Calculations on Al4 Se2 Si1 Sn1 [#82] with DFT (PBEsol) yield a calculated smallest direct gap of 1.038 eV.